DD-r2SCANH with spin-orbit coupling gives beta-LiAsSe$_{2}$ an excess of the least direct gap over the band gap by DD-r2SCANH of 0.12 eV.
the study of doping limits (r2SCAN+rVV10, against HSE06's band edges) predicts that ZnInGeAs$_{3}$ (Cm, no. 8) has a n-type doping limit below the conduction-band bottom of -0.25 eV and a p-type doping limit above the valence-band top of -0.25 eV.
DFT (r2SCAN) predicts that a F interstitial defect in ScWN$_{3}$ (R3c, no. 161) (remark: with one N atom pushed out of its site, may include the filling of a band, with the framework broken) has a binding energy of one added F atom of 1.27 eV.
DFT (r2SCAN) predicts that Hf$_{4}$CuN$_{2}$ (P6$_{3}$/mmc, no. 194) has a volume of 15.1 Å³/atom.
G0W0@r2SCAN gives Ba2LuSbO6 (Fm-3m) a calculated band gap by G0W0 of 6.08 eV.
DFT (r2SCAN) predicts that the Ti$_{4}$MnRu$_{3}$(112) surface (P4/mmm, no. 123) has a surface energy of 2.78 J/m2.
DFT (r2SCAN) predicts that ZrTiAg (P4/nmm, no. 129) has a formation energy of -0.06 eV/atom.
the study of doping limits (r2SCAN+rVV10, against HSE06's band edges) predicts that PbCu2SiS4 (P3221) has a n-type doping limit below the conduction-band bottom of 1.298 eV and a p-type doping limit above the valence-band top of 0.35 eV.
DFT (r2SCAN) predicts that the (101) surface of YPdSn (Pnma) has a work function of 3.34 eV.
r2SCAN+U gives the beta′-molybdic oxide(001) surface (remark: may be polar) a surface energy of 1.52 J/m2.
r2SCAN+rVV10 gives the (103) surface of LiSc2O3 (Immm) a work function of 2.48 eV.
HSE06+D3 gives YAgS$_{2}$ (R3m, no. 160) a calculated least direct gap of 3.42 eV, a density of 4.77 g/cm³ and an energy above competing phases of 58 meV/atom.
r2SCAN+rVV10 predicts that Ca$_{2}$AuP (P2$_{1}$/m, no. 11) has a volume of 23.3 Å³/atom.
G0W0 with spin-orbit coupling gives ordered ZnSe$_{0.2}$S$_{0.8}$ (I-4, no. 82) a calculated band gap of 3.39 eV.
DFT (r2SCAN) gives Y$_{3}$Mg$_{2}$Pd$_{3}$ (Cmcm, no. 63) a shear modulus of 19 GPa and a Young's modulus of 53 GPa.
r2SCAN+rVV10 predicts that BiTa3O9 (P21/m) has a volume of 12.7 Å³/atom.
r2SCAN+rVV10 gives TlNdTe2 (R-3m) a shear modulus of 20 GPa and a Young's modulus of 51 GPa.
DFT (r2SCAN) gives Y3Rh5Ga2 (P4/mbm) a volume of 17.8 Å³/atom.
optB86b-vdW predicts that InGaS$_{3}$ (Cmc2$_{1}$, no. 36) has a magnetic moment of 0.00 μB/atom.
hybrid DFT (HSE06) gives La$_{3}$BiO$_{6}$ (P2$_{1}$/m, no. 11) a calculated band gap of 3.83 eV.
DFT (r2SCAN) gives Ti$_{2}$W (P-3m1, no. 164) a formation energy of 0.01 eV/atom.
DFT (r2SCAN) predicts that a He interstitial defect in A15 Nb$_{3}$Si (Pm-3n, no. 223) has a binding energy of one added He atom of -3.04 eV, a volume that one added He atom takes up of 6.9 Å³ and a change of the cell's net moment with one He atom added of 0.00 μB.
DFT (r2SCAN) gives SrCaPb (Pnma, no. 62) (remark: no self-trapped carrier was found) a hole self-trapping energy of 0.00 eV.
DFT (r2SCAN) predicts that an O interstitial defect in Fe$_{14}$AlGe (Cmmm, no. 65) has a binding energy of one added O atom of 1.42 eV, a volume that one added O atom takes up of 10.5 Å³ and a change of the cell's net moment with one O atom added of 1.7 μB.